Relaxed structures from a DFT study of Bi on Se's site in Zn4SeS3 (P-43m)

They can include metastable forms and reference structures, such as a clean host or a free molecule. Learned potentials proposed many of the starting structures, and made any amorphous part.

A periodic cell (BiS36Se11Zn48, charge +1, atomic moments summing to 1.5 μB), relaxed in r2SCAN:
96
Lattice="5.4591 10.9182 5.4591 5.4591 5.4591 -10.9182 -5.4591 10.9182 -5.4591" pbc="T T T"
S 0.015 13.624 -13.604
Zn 1.41 14.987 -12.272
Se -0.01 10.936 -10.909
S 2.734 13.633 -10.914
Se 0.001 16.378 -10.904
S 2.728 19.121 -10.924
Se 5.466 21.849 -10.9
Zn 6.814 17.802 -9.56
Zn 4.053 9.515 -9.544
Zn 1.409 12.32 -9.504
Zn -1.41 14.967 -9.525
Zn 4.051 14.975 -9.527
Zn 1.408 17.788 -9.515
Zn 4.042 20.447 -9.524
Zn 6.868 23.225 -9.505
S 8.109 16.369 -8.26
S 2.711 5.489 -8.18
S 5.473 8.192 -8.194
S -2.72 10.949 -8.203
S 2.73 10.903 -8.198
S 5.452 13.642 -8.199
S 0.004 13.656 -8.188
S 2.73 16.383 -8.2
S 5.443 19.127 -8.201
S 2.713 21.846 -8.196
Zn 9.354 17.828 -6.983
Zn 1.392 9.514 -6.876
Zn 6.875 9.549 -6.855
Zn 4.04 12.322 -6.879
Zn 1.405 14.994 -6.862
Zn 6.819 14.992 -6.875
Zn 4.044 17.789 -6.882
Zn 1.385 20.436 -6.873
Zn 6.818 20.478 -6.889
Zn 4.084 6.866 -6.837
Zn -1.367 12.327 -6.842
Zn 4.023 23.209 -6.833
S 2.723 8.186 -5.47
Se 0.008 10.917 -5.458
Se 5.443 10.92 -5.475
S -2.707 13.668 -5.456
S 2.721 13.65 -5.467
S 8.171 13.652 -5.466
Se 0.002 16.399 -5.468
Se 5.439 16.388 -5.47
S 2.72 19.12 -5.469
S 8.138 19.149 -5.484
Se 0.012 5.457 -5.45
S -2.673 8.15 -5.432
Zn 4.045 9.516 -4.07
Zn 1.403 12.326 -4.051
Zn 6.82 12.301 -4.057
Zn -1.371 15.011 -4.05
Zn 4.044 14.976 -4.073
Zn 1.41 17.778 -4.075
Zn 6.83 17.791 -4.096
Zn 4.061 20.43 -4.085
Zn 1.416 6.858 -4.047
Zn -1.353 9.517 -4.043
Zn -3.845 12.392 -3.881
Zn 9.357 14.798 -3.857
S 2.728 5.441 -2.73
S -2.721 5.472 -2.724
S 0.019 8.178 -2.716
S 5.451 8.193 -2.741
S 2.727 10.921 -2.732
S 0.012 13.671 -2.724
S 5.449 13.658 -2.737
S -2.708 16.398 -2.72
S 2.728 16.39 -2.739
S 0.003 19.124 -2.726
S 5.444 19.108 -2.74
S -2.645 10.89 -2.647
Zn 1.625 20.258 -1.538
Zn 1.382 4.058 -1.408
Zn -1.378 6.856 -1.382
Zn 4.048 6.859 -1.422
Zn 1.418 9.519 -1.39
Zn 4.037 12.328 -1.412
Zn -1.348 12.351 -1.359
Zn 1.405 15.005 -1.398
Zn 6.838 14.966 -1.394
Zn 4.092 17.738 -1.417
Zn -1.377 17.775 -1.376
Bi 0.004 0.05 -0.008
Se 0.015 5.454 0.01
S 2.741 8.183 0.002
Se 0 10.905 -0.001
Se 5.449 10.924 -0.016
S 8.176 13.649 -0.005
S 2.719 13.664 -0.008
Zn 1.412 6.862 1.406
Zn 4.053 9.538 1.383
Zn 6.819 12.33 1.377
Zn 4.042 14.99 1.385
S 5.439 13.663 2.707

A periodic cell (BiS36Se11Zn48, charge +3), relaxed in r2SCAN:
96
Lattice="5.4591 10.9182 5.4591 5.4591 5.4591 -10.9182 -5.4591 10.9182 -5.4591" pbc="T T T"
S 2.716 10.941 -13.631
Zn 4.062 12.34 -12.293
Zn 1.352 14.953 -12.282
Zn 4.069 23.26 -12.265
Se 0.017 10.911 -10.886
Se 5.455 10.913 -10.902
S -2.712 13.616 -10.897
S 2.724 13.652 -10.918
Se 0.001 16.364 -10.883
S 2.759 19.052 -10.913
Se 5.45 21.817 -10.913
Bi 4.972 6.256 -10.494
Zn 4.053 9.556 -9.53
Zn 1.43 12.325 -9.505
Zn 6.847 12.35 -9.519
Zn -1.394 14.954 -9.492
Zn 4.044 14.979 -9.52
Zn 1.383 17.765 -9.491
Zn 4.055 20.427 -9.509
Zn 6.796 23.234 -9.506
S 5.344 7.863 -8.378
S -0.039 8.221 -8.172
S 2.733 10.879 -8.191
S -2.736 10.966 -8.162
S 0.033 13.644 -8.187
S 5.454 13.655 -8.192
S 2.735 16.376 -8.195
S 5.443 19.062 -8.19
S 2.729 21.824 -8.189
S 5.421 24.591 -8.19
Zn 6.706 20.547 -7.008
Zn -1.311 12.309 -6.855
Zn 4.057 12.32 -6.887
Zn 1.434 14.972 -6.857
Zn 1.387 20.434 -6.874
Zn 4.052 23.214 -6.862
Zn 1.395 9.502 -6.844
Zn 6.811 14.956 -6.819
Zn 4.013 17.765 -6.835
Zn 3.927 6.72 -6.741
Zn 7.144 9.743 -6.634
Se 5.442 10.902 -5.482
S 2.739 13.628 -5.467
S -2.599 13.763 -5.508
Se 0.057 16.422 -5.486
Se 5.413 16.363 -5.457
Se -0.035 5.515 -5.447
S -2.756 8.205 -5.419
S 2.723 8.194 -5.445
Se 0.024 10.913 -5.443
S 8.169 13.661 -5.434
S 8.291 18.853 -5.385
S 2.72 19.135 -5.449
Zn -1.341 9.511 -4.065
Zn 1.432 12.312 -4.058
Zn 4.03 14.961 -4.054
Zn 1.42 17.787 -4.057
Zn 4.045 20.442 -4.071
Zn 1.403 6.859 -4.041
Zn 4.065 9.496 -4.048
Zn 6.84 12.304 -4.037
Zn -1.258 15.065 -4.046
Zn 9.321 14.969 -3.89
Zn 6.712 17.664 -3.931
Zn -3.475 12.693 -3.768
S 0.059 2.867 -2.87
S -2.685 16.415 -2.754
S 2.748 5.465 -2.733
S -0.002 8.174 -2.718
S 5.462 8.191 -2.736
S -2.703 10.875 -2.713
S 2.73 10.896 -2.739
S 0.019 13.639 -2.734
S 5.413 13.611 -2.731
S 2.714 16.38 -2.723
S -0.029 19.133 -2.716
S 7.984 16.311 -2.55
Zn 1.663 20.188 -1.655
Zn 1.409 4.123 -1.398
Zn 4.072 6.863 -1.412
Zn 1.421 9.494 -1.422
Zn -1.321 12.298 -1.383
Zn 4.024 12.298 -1.41
Zn 1.396 14.976 -1.406
Zn 4.036 17.773 -1.406
Zn 6.716 14.855 -1.274
S 2.732 8.17 -0.006
Se 0.017 10.873 -0.007
Se 5.452 10.92 -0.021
S 2.715 13.645 0.003
Zn 4.064 9.518 1.333
Zn 6.858 12.291 1.346
Zn 3.992 15.076 1.317
Zn 1.364 12.31 1.352
S 2.718 10.88 2.713
Zn 3.811 12.682 3.472

A periodic cell (BiS36Se11Zn48, atomic moments summing to 0.8 μB), relaxed in r2SCAN:
96
Lattice="5.4591 10.9182 5.4591 5.4591 5.4591 -10.9182 -5.4591 10.9182 -5.4591" pbc="T T T"
Zn 1.53 17.786 -14.816
S -0.017 13.64 -13.622
Zn 1.393 14.968 -12.3
Se 0.024 10.926 -10.936
Se 5.461 10.902 -10.914
S 2.73 13.628 -10.921
Se 0.005 16.382 -10.908
S 2.739 19.125 -10.908
Zn 6.816 17.784 -9.558
Zn 4.056 9.498 -9.532
Zn 1.412 12.308 -9.51
Zn -1.403 14.969 -9.533
Zn 4.049 14.963 -9.532
Zn 1.412 17.782 -9.513
Zn 4.061 20.467 -9.51
S -2.63 10.944 -8.274
S 5.466 8.21 -8.155
S 2.726 10.895 -8.189
S 0.004 13.643 -8.201
S 5.442 13.631 -8.194
S 2.734 16.369 -8.199
S 5.452 19.115 -8.203
S 2.72 21.845 -8.179
S 2.637 5.497 -8.092
Zn 9.369 17.78 -6.992
Zn 1.386 9.508 -6.862
Zn 4.042 12.303 -6.867
Zn 1.395 14.97 -6.881
Zn 6.838 14.966 -6.868
Zn 4.059 17.772 -6.883
Zn 1.382 20.434 -6.869
Zn 6.848 20.446 -6.881
Zn 4.064 6.868 -6.837
Zn 6.866 9.551 -6.837
Zn -1.379 12.322 -6.843
Zn 4.051 23.223 -6.834
S -2.692 8.169 -5.478
Se 0.012 10.919 -5.451
S 2.719 13.644 -5.47
Se 0.008 16.373 -5.481
Se 5.452 16.375 -5.467
S 2.736 19.107 -5.486
S 8.157 19.122 -5.478
Se -0.012 5.459 -5.43
S 2.715 8.186 -5.449
Se 5.442 10.924 -5.445
S 8.165 13.647 -5.445
S -2.715 13.654 -5.438
Zn -1.382 9.503 -4.068
Zn 4.038 9.514 -4.063
Zn -1.383 15.003 -4.052
Zn 4.048 14.972 -4.074
Zn 1.414 17.763 -4.093
Zn 6.847 17.779 -4.073
Zn 4.105 20.418 -4.118
Zn 1.408 6.848 -4.043
Zn 1.406 12.322 -4.045
Zn 6.836 12.313 -4.043
Zn 9.362 14.963 -3.896
S 0.02 19.09 -2.77
S 2.728 5.433 -2.73
S 0 8.169 -2.726
S 5.447 8.185 -2.739
S 2.721 10.912 -2.721
S 5.436 13.648 -2.721
S 0.013 13.667 -2.718
S -2.715 16.396 -2.715
S 2.737 16.383 -2.742
S 5.453 19.104 -2.741
S -2.646 10.881 -2.647
Zn 1.549 20.413 -1.545
Zn 1.385 4.036 -1.397
Zn -1.398 6.835 -1.399
Zn 4.05 6.843 -1.416
Zn 1.389 9.503 -1.408
Zn -1.363 12.339 -1.364
Zn 4.04 12.309 -1.392
Zn 1.411 15.007 -1.394
Zn 6.804 14.957 -1.352
Zn -1.381 17.808 -1.39
Zn 4.086 17.754 -1.409
S 2.725 8.172 -0.013
Se -0.005 10.9 -0.005
Se 5.458 10.921 0.001
S 8.177 13.645 -0.001
S 2.717 13.652 -0.002
Se 0.006 16.4 0.007
Bi 0.005 21.821 -0.018
Zn 1.401 6.849 1.401
Zn 4.058 9.505 1.38
Zn 6.861 12.315 1.407
Zn 4.039 14.982 1.395
Zn 1.402 17.807 1.394
S 2.644 10.882 2.643
S 5.441 13.651 2.709
S 2.717 16.385 2.719

A periodic cell (BiS36Se11Zn48, charge +2, atomic moments summing to 2.2 μB), relaxed in r2SCAN:
96
Lattice="5.4591 10.9182 5.4591 5.4591 5.4591 -10.9182 -5.4591 10.9182 -5.4591" pbc="T T T"
Bi 0.004 16.379 -16.371
S 2.74 10.922 -13.635
S 0.02 13.626 -13.623
Zn 1.402 14.981 -12.267
Zn 4.061 23.2 -12.313
S 2.712 8.212 -10.893
Se 0.014 10.927 -10.903
S -2.726 13.643 -10.916
S 2.741 13.647 -10.91
Se 0.006 16.375 -10.892
S 2.734 19.106 -10.913
Se 5.457 21.825 -10.918
Zn 6.819 17.796 -9.555
Zn 4.072 9.564 -9.516
Zn 1.416 12.327 -9.508
Zn -1.397 14.971 -9.51
Zn 4.056 14.984 -9.506
Zn 1.409 17.782 -9.504
Zn 4.051 20.437 -9.516
S 2.71 5.47 -8.159
S 0.005 8.187 -8.183
S 5.448 8.21 -8.166
S -2.701 10.931 -8.207
S 2.729 10.918 -8.185
S 0.002 13.643 -8.187
S 5.457 13.646 -8.191
S 2.727 16.378 -8.186
S 8.164 16.364 -8.212
S 5.452 19.11 -8.186
S 2.724 21.839 -8.19
Zn 1.415 9.513 -6.856
Zn 4.045 12.328 -6.865
Zn 1.4 14.972 -6.868
Zn 6.81 14.983 -6.858
Zn 4.042 17.778 -6.868
Zn 1.386 20.43 -6.875
Zn 6.825 20.463 -6.877
Zn 4.079 6.849 -6.815
Zn 6.876 9.545 -6.816
Zn -1.352 12.309 -6.842
Zn 4.042 23.198 -6.833
S 2.735 8.181 -5.459
Se 0.029 10.915 -5.454
Se 5.431 10.915 -5.468
S 2.721 13.646 -5.462
S 8.16 13.625 -5.472
S -2.705 13.667 -5.473
Se -0.009 16.376 -5.486
Se 5.439 16.379 -5.46
S 2.722 19.112 -5.465
Se 0.014 5.468 -5.443
S -2.706 8.166 -5.441
Zn -1.348 9.522 -4.062
Zn 4.05 9.512 -4.059
Zn 4.04 14.971 -4.071
Zn 1.412 17.739 -4.104
Zn 6.823 17.761 -4.064
Zn 4.089 20.409 -4.093
Zn 1.412 6.867 -4.044
Zn 1.414 12.322 -4.048
Zn 6.812 12.281 -4.047
Zn -1.357 15.004 -4.043
Zn -3.814 12.55 -3.816
Zn 9.287 14.738 -3.828
S -0.016 19.083 -2.757
S 0.023 2.753 -2.746
S 2.735 5.458 -2.732
S 0.007 8.187 -2.72
S 5.455 8.187 -2.737
S -2.702 10.893 -2.703
S 2.732 10.918 -2.731
S 0.004 13.647 -2.724
S 5.451 13.653 -2.737
S -2.725 16.37 -2.726
S 2.726 16.379 -2.731
Zn 1.63 20.197 -1.632
Zn 1.403 4.104 -1.388
Zn -1.386 6.869 -1.386
Zn 4.051 6.869 -1.414
Zn 1.41 9.523 -1.405
Zn -1.364 12.331 -1.364
Zn 4.047 12.319 -1.415
Zn 6.823 14.949 -1.37
Zn 1.4 14.978 -1.404
Zn 4.088 17.739 -1.418
Se 0.013 5.478 0.012
S 2.727 8.187 -0.002
Se 0.001 10.897 0.001
Se 5.455 10.92 -0.017
S 2.73 13.65 -0.004
Zn 1.416 6.869 1.415
Zn 4.058 9.524 1.353
Zn 6.852 12.303 1.365
Zn 4.038 15.004 1.368
Zn 1.397 17.734 1.397
Zn 3.814 12.56 3.815

A periodic cell (BiS36Se11Zn48, charge +5), relaxed in r2SCAN with forces of up to 0.15 eV/Å left:
96
Lattice="5.4591 10.9182 5.4591 5.4591 5.4591 -10.9182 -5.4591 10.9182 -5.4591" pbc="T T T"
Zn 1.719 18.055 -14.654
S 2.706 11.004 -13.603
S 0.037 13.666 -13.618
Zn 1.416 15.007 -12.253
Zn 4.086 17.784 -12.281
S 2.682 8.262 -10.854
Se 0.05 10.936 -10.863
Se 5.448 10.949 -10.928
S -2.682 13.669 -10.916
S 2.749 13.68 -10.894
Se 0.022 16.393 -10.894
S 2.729 19.106 -10.929
Zn 6.596 17.964 -9.616
Zn 4.096 9.632 -9.45
Zn 1.444 12.366 -9.48
Zn -1.346 14.988 -9.498
Zn 4.05 15.013 -9.493
Zn 1.424 17.785 -9.51
Zn 4.004 20.457 -9.55
Zn 6.825 23.25 -9.534
S 2.764 5.502 -8.179
S 5.442 8.187 -8.203
S 2.739 10.943 -8.159
S 0.025 13.672 -8.173
S 5.468 13.652 -8.214
S 2.74 16.402 -8.177
S 0.022 19.129 -8.195
S 2.754 21.883 -8.185
S 0.009 8.213 -8.144
S -2.682 10.935 -8.138
S 5.392 19.174 -8.149
Zn 1.553 20.326 -6.987
Zn 1.424 15.001 -6.856
Zn 6.807 20.509 -6.912
Zn 4.095 6.872 -6.784
Zn 1.445 9.524 -6.834
Zn 6.876 9.542 -6.84
Zn -1.284 12.337 -6.829
Zn 4.066 12.348 -6.85
Zn 4.023 17.771 -6.843
Zn 4.111 23.206 -6.816
Zn 6.693 14.847 -6.732
Bi 9.817 17.511 -6.369
Se 5.481 10.943 -5.478
S -2.729 13.627 -5.482
S 2.755 13.68 -5.465
S 8.241 13.675 -5.485
Se 0.008 16.385 -5.462
Se 5.475 16.427 -5.455
Se 0.072 5.477 -5.432
S -2.686 8.185 -5.404
S 2.763 8.207 -5.446
Se 0.05 10.924 -5.448
S 2.746 19.133 -5.426
Zn 4.106 9.535 -4.076
Zn -1.326 9.552 -4.054
Zn 1.443 12.346 -4.091
Zn 6.856 12.301 -4.068
Zn -1.359 15 -4.057
Zn 4.063 14.995 -4.086
Zn 1.424 17.743 -4.096
Zn 4.12 20.435 -4.065
Zn 1.449 6.916 -4.023
Zn 6.79 17.768 -3.969
Zn 9.276 14.712 -3.753
S 2.744 10.923 -2.76
S 5.514 13.705 -2.761
S 2.778 5.484 -2.742
S 0.031 8.217 -2.719
S -2.699 10.895 -2.709
S 0 13.622 -2.749
S -2.721 16.369 -2.741
S 2.774 16.405 -2.737
S 0.026 19.089 -2.683
Zn 4.118 12.314 -1.621
Zn 1.292 15.1 -1.583
Zn 1.735 20.142 -1.637
Zn 4.109 6.881 -1.409
Zn -1.377 6.951 -1.381
Zn 1.443 9.54 -1.417
Zn 6.883 14.974 -1.373
Zn -1.395 17.707 -1.395
Zn 4.105 17.762 -1.377
Zn 1.563 4.254 -1.276
S 2.732 8.183 -0.012
Se 0.026 10.897 -0.002
Se 5.506 10.902 -0.047
S 2.735 13.687 -0.018
Se 0.018 16.355 0.008
Zn 4.154 9.333 1.323
Zn 7.055 12.25 1.331
Zn 4.059 12.318 1.27
Zn 3.937 15.24 1.335
Zn 1.419 6.858 1.41
S 2.79 10.969 2.74
S 5.435 13.625 2.733

A periodic cell (BiS36Se11Zn48, charge +4, atomic moments summing to 0.7 μB), relaxed in r2SCAN:
96
Lattice="5.4591 10.9182 5.4591 5.4591 5.4591 -10.9182 -5.4591 10.9182 -5.4591" pbc="T T T"
S -0.004 13.726 -13.711
S 2.719 21.8 -13.655
S 2.703 10.966 -13.629
Zn 4.054 12.365 -12.305
Zn 1.383 14.989 -12.286
Zn 4.085 17.771 -12.269
Zn 4.04 23.139 -12.297
S -2.653 13.672 -10.965
Se 0.042 10.922 -10.925
Se 5.425 10.904 -10.935
S 2.713 13.655 -10.92
Se 5.472 16.328 -10.898
Se 0.021 16.387 -10.895
S 2.726 19.09 -10.909
Se 5.463 21.802 -10.888
S 2.683 8.159 -10.823
Zn 6.622 17.908 -9.587
Zn 4.073 9.569 -9.469
Zn 1.411 12.328 -9.503
Zn 6.848 12.272 -9.521
Zn -1.36 14.987 -9.504
Zn 4.007 14.977 -9.505
Zn 1.404 17.78 -9.493
Zn 4.017 20.43 -9.515
Zn 6.818 23.247 -9.531
S 5.436 8.147 -8.203
S -0.032 8.235 -8.155
S -2.716 10.946 -8.177
S 2.716 10.91 -8.184
S 0.003 13.641 -8.183
S 5.421 13.607 -8.228
S 2.718 16.377 -8.172
S 2.744 21.856 -8.17
S 2.701 5.487 -8.143
S 8.244 16.361 -8.096
S 5.407 19.131 -8.134
Zn 4.027 12.303 -6.854
Zn 1.397 14.968 -6.856
Zn 1.5 20.351 -6.938
Zn 6.856 20.449 -6.9
Zn 4.126 23.244 -6.884
Zn 4.066 6.84 -6.783
Zn 1.421 9.519 -6.835
Zn 6.861 9.511 -6.826
Zn -1.323 12.303 -6.84
Zn 4.01 17.752 -6.835
Zn 6.651 14.799 -6.746
Bi 9.74 17.187 -6.079
Se 0.044 5.507 -5.493
S 2.736 8.19 -5.452
Se 5.445 10.906 -5.476
S -2.725 13.633 -5.489
S 2.729 13.647 -5.459
S 8.163 13.598 -5.479
Se -0.004 16.37 -5.458
S -2.724 8.205 -5.418
Se 0.03 10.916 -5.443
Se 5.451 16.389 -5.444
S 2.728 19.116 -5.421
Zn -1.34 9.537 -4.054
Zn 4.066 9.508 -4.073
Zn 1.423 12.321 -4.059
Zn -1.362 14.982 -4.051
Zn 4.037 14.967 -4.071
Zn 1.406 17.73 -4.08
Zn 4.102 20.457 -4.087
Zn 1.427 6.876 -4.044
Zn 6.821 12.258 -4.045
Zn 6.75 17.763 -3.951
Zn 9.27 14.854 -3.926
Zn -3.741 12.585 -3.767
S 0.068 2.798 -2.833
S 2.754 5.466 -2.737
S 0.006 8.181 -2.727
S 5.459 8.205 -2.718
S -2.706 10.892 -2.708
S 2.724 10.895 -2.741
S 0.005 13.621 -2.718
S 5.464 13.651 -2.743
S 2.749 16.384 -2.715
S -0.007 19.071 -2.675
Zn 1.691 20.173 -1.654
Zn 4.07 12.283 -1.533
Zn 1.338 15.042 -1.48
Zn 1.47 4.158 -1.352
Zn 4.078 6.859 -1.402
Zn 1.405 9.504 -1.424
Zn 6.841 14.941 -1.38
Zn 4.069 17.789 -1.391
S 2.705 8.163 -0.002
Se 5.474 10.908 0.01
S 2.758 13.649 0.044
Zn 7.022 12.368 1.345
Zn 4.1 9.341 1.354
Zn 4.088 15.202 1.405
Zn 4.089 12.325 1.49

A periodic cell (BiS18Se5Zn24, atomic moments summing to 0.8 μB), relaxed in r2SCAN with forces of up to 0.11 eV/Å left:
48
Lattice="-5.4591 -5.4591 5.4591 -5.4591 5.4591 5.4591 -5.4591 0 -10.9182" pbc="T T T"
S -8.191 -0.014 -8.159
Zn -9.526 -1.383 -6.837
Zn -6.864 1.387 -6.845
Se -5.448 -0.004 -5.469
S -8.196 2.703 -5.453
Bi -10.916 5.456 -5.454
S -8.182 -2.702 -5.438
Zn -6.836 -1.383 -4.05
Zn -9.515 1.382 -4.052
Zn -9.501 -3.88 -3.903
Zn -12.322 3.925 -3.909
S -5.449 -2.722 -2.722
S -8.183 -0.004 -2.717
S -2.711 0.01 -2.743
S -10.956 -2.641 -2.635
S -10.912 2.617 -2.635
Zn -6.848 -4.049 -1.388
Zn -4.021 -1.414 -1.405
Zn -6.861 1.417 -1.41
Zn -9.526 4.038 -1.399
Zn -9.515 -1.346 -1.346
Zn -12.362 1.336 -1.342
Se -5.446 -0.003 -0.053
S -8.183 -2.713 -0.001
S -8.188 2.727 0.005
Se -10.931 -0.003 0.054
Zn -4.015 1.335 1.343
Zn -9.518 -4.05 1.392
Zn -12.35 -1.406 1.408
Zn -6.865 -1.345 1.357
Zn -9.518 1.412 1.41
Zn -6.85 4.04 1.406
S -5.421 -2.633 2.643
S -5.46 2.619 2.639
S -10.923 -2.723 2.724
S -8.198 -0.005 2.725
S -13.662 0.011 2.75
Zn -6.867 -3.885 3.915
Zn -4.055 3.922 3.923
Zn -6.862 1.385 4.05
Zn -9.539 -1.387 4.063
S -8.187 -2.704 5.443
Se -10.931 0.004 5.476
Se -5.458 0.008 5.453
S -8.174 2.701 5.466
Zn -6.844 -1.384 6.842
Zn -9.511 1.387 6.858
S -8.184 -0.018 8.167

A periodic cell (BiS18Se5Zn24, charge +5), relaxed in HSE06:
48
Lattice="-5.4591 -5.4591 5.4591 -5.4591 5.4591 5.4591 -5.4591 0 -10.9182" pbc="T T T"
S -8.151 0.004 -8.146
Zn -9.207 3.764 -7.001
Zn -9.4 -1.297 -6.691
Zn -6.819 1.333 -6.726
S -8.185 -2.798 -5.449
Se -5.445 -0.083 -5.39
Se -10.923 -0.036 -5.392
S -8.166 2.664 -5.359
Zn -4.317 1.503 -4.066
Zn -12.271 -1.37 -3.956
Zn -6.876 -1.421 -4.008
Zn -9.511 1.335 -4
Zn -9.252 -3.845 -3.753
Zn -12.508 3.76 -3.684
S -10.963 -2.816 -2.693
S -8.183 -0.049 -2.69
S -13.611 -0.007 -2.614
S -2.697 0.012 -2.623
S -10.855 2.677 -2.648
S -5.546 2.72 -2.62
Zn -9.63 -1.332 -1.476
Zn -12.205 1.345 -1.278
Zn -6.922 1.341 -1.332
Zn -9.5 4.021 -1.311
Zn -4.213 -1.555 -1.239
S -8.197 -2.769 0.05
Se -10.874 -0.069 0.1
Se -5.457 -0.005 0.06
S -8.193 2.69 0.067
Zn -6.874 -4.121 1.348
Zn -12.321 -1.417 1.436
Zn -6.998 -1.209 1.4
Zn -9.519 1.388 1.445
Zn -6.802 3.867 1.409
Zn -4.141 1.332 1.527
S -10.921 2.706 2.748
S -5.505 -2.804 2.814
S -13.673 -0.073 2.769
S -8.213 0.042 2.842
S -5.458 2.717 2.86
Zn -9.455 -1.511 3.944
Zn -12.279 1.319 3.947
Zn -6.833 1.354 4.165
Bi -6.581 -4.369 4.596
Se -10.861 -0.068 5.491
S -8.145 2.747 5.518
S -8.245 -2.719 5.582
Zn -9.358 1.304 6.871

A periodic cell (BiS18Se5Zn24, charge +4, net moment 1 μB), relaxed in HSE06:
48
Lattice="-5.4591 -5.4591 5.4591 -5.4591 5.4591 5.4591 -5.4591 0 -10.9182" pbc="T T T"
Zn -7.06 -1.527 -9.305
S -8.214 0.003 -8.08
Zn -9.214 3.78 -7.024
Zn -9.5 -1.396 -6.727
Zn -6.84 1.324 -6.72
S -8.184 -2.79 -5.443
Se -5.439 -0.069 -5.372
Se -10.925 -0.048 -5.386
S -8.179 2.685 -5.36
Zn -12.272 -1.392 -3.961
Zn -6.883 -1.417 -4.005
Zn -9.546 1.358 -3.999
Zn -9.242 -3.843 -3.753
S -10.948 -2.819 -2.669
S -8.204 -0.038 -2.692
S -10.921 2.751 -2.72
S -13.623 0.001 -2.65
S -2.691 -0.02 -2.592
S -5.522 2.749 -2.637
Zn -9.582 -1.367 -1.419
Zn -6.93 1.38 -1.368
Zn -4.227 -1.569 -1.255
Zn -12.232 1.381 -1.338
Zn -9.539 4.018 -1.334
Se -5.438 0.055 -0.009
S -8.145 -2.783 0.08
Se -10.891 -0.035 0.054
S -8.22 2.695 0.054
Zn -9.73 -3.959 1.409
Zn -12.307 -1.391 1.419
Zn -6.832 -1.228 1.419
Zn -9.522 1.367 1.449
Zn -6.826 3.879 1.406
Zn -6.816 -4.102 1.522
Zn -4.144 1.339 1.543
S -5.401 -2.697 2.673
S -10.948 2.676 2.75
S -13.672 -0.078 2.773
S -8.19 -0.002 2.801
S -5.479 2.722 2.862
Zn -9.413 -1.525 3.993
Zn -12.288 1.297 4.008
Zn -6.841 1.318 4.144
Bi -6.643 -4.658 4.841
Se -10.863 -0.072 5.512
S -8.145 2.726 5.459
S -8.211 -2.786 5.611
Zn -9.378 1.39 6.878

A periodic cell (BiS18Se5Zn24, charge +3), relaxed in HSE06 with forces of up to 0.11 eV/Å left:
48
Lattice="-5.4591 -5.4591 5.4591 -5.4591 5.4591 5.4591 -5.4591 0 -10.9182" pbc="T T T"
Zn -6.986 1.264 -6.753
Zn -9.653 -1.487 -6.69
S -8.058 -2.678 -5.481
Se -5.415 -0.003 -5.497
S -8.219 2.728 -5.413
Zn -6.724 -1.362 -4.04
Zn -9.583 1.39 -4.04
Zn -8.924 -3.734 -3.731
S -11.038 -3.068 -2.913
S -2.741 -0.063 -2.784
S -8.154 0.008 -2.799
S -10.942 2.77 -2.76
S -13.663 0.002 -2.684
Zn -4.061 -1.438 -1.376
Zn -12.239 1.393 -1.417
Zn -6.864 1.434 -1.449
Zn -9.525 4.02 -1.402
Zn -9.218 -1.225 -1.222
Se -5.459 0.031 -0.094
S -8.104 -2.801 -0.021
Se -10.891 -0.043 -0.039
S -8.191 2.704 -0.033
Zn -9.521 -4.076 1.335
Zn -6.822 -1.333 1.292
Zn -6.868 4.015 1.336
Zn -12.259 -1.428 1.367
Zn -9.495 1.383 1.378
Zn -4.203 1.273 1.502
Zn -1.611 -1.394 1.594
S -5.392 -2.652 2.6
S -10.884 -2.767 2.68
S -8.133 -0.011 2.697
S -10.872 2.692 2.728
S -13.56 -0.074 2.764
S -5.52 2.731 2.763
S -2.954 -0.054 2.925
Zn -7.129 -3.726 3.453
Zn -3.841 3.795 3.833
Zn -9.582 -1.325 3.879
Zn -12.175 1.33 4.089
Zn -6.883 1.377 4.109
S -8.084 -3.003 5.536
Se -10.824 -0.093 5.491
Se -5.535 -0.021 5.534
S -8.163 2.753 5.478
Bi -5.977 -4.64 5.91
Zn -9.47 1.383 6.812
Zn -6.903 -1.384 6.888

A periodic cell (BiS18Se5Zn24, charge +2, net moment 3 μB), relaxed in HSE06:
48
Lattice="-5.4591 -5.4591 5.4591 -5.4591 5.4591 5.4591 -5.4591 0 -10.9182" pbc="T T T"
Zn -6.821 1.37 -6.839
S -8.168 -2.703 -5.489
Se -10.916 0.029 -5.458
Se -5.446 -0.013 -5.463
S -8.164 2.717 -5.444
Zn -9.504 1.373 -4.058
Zn -6.828 -1.373 -4.039
Zn -9.253 -3.8 -3.803
S -2.751 -0.017 -2.752
S -10.938 -2.705 -2.714
S -5.459 -2.729 -2.729
S -13.623 0.025 -2.743
S -8.183 -0.002 -2.733
S -10.893 2.714 -2.719
Zn -6.834 -4.039 -1.377
Zn -9.492 -1.367 -1.373
Zn -4.098 -1.39 -1.402
Zn -12.28 1.371 -1.362
Zn -6.867 1.415 -1.413
Zn -9.504 4.056 -1.37
S -8.185 -2.73 -0.001
Se -10.898 -0.002 0.014
Se -5.482 0.003 -0.022
S -8.187 2.721 0
Zn -9.545 -4.038 1.37
Zn -12.276 -1.393 1.401
Zn -6.883 -1.364 1.371
Zn -9.514 1.414 1.407
Zn -4.096 1.367 1.36
Zn -6.871 4.06 1.367
S -10.914 -2.731 2.729
S -5.438 -2.709 2.707
S -13.628 -0.019 2.746
S -8.195 0.002 2.727
S -2.748 0.022 2.741
S -5.485 2.712 2.712
Zn -7.123 -3.8 3.798
Zn -3.808 3.804 3.805
Zn -9.549 -1.369 4.035
Zn -4.094 -1.373 4.089
Zn -6.87 1.369 4.055
S -8.211 2.713 5.437
Bi -5.457 -5.438 5.456
S -8.213 -2.707 5.482
Se -10.931 -0.008 5.457
Zn -6.826 -1.374 6.822
Zn -9.553 1.368 6.836
Zn -7.108 3.805 7.105
